{"compound": "CaLiAuAl", "space_group": "Cmc21", "system": "on the lattice of CaMgAuAl", "method": "optB88-vdW", "density of states within about 0.2 eV of the Fermi level [states/eV per atom]": 0.469}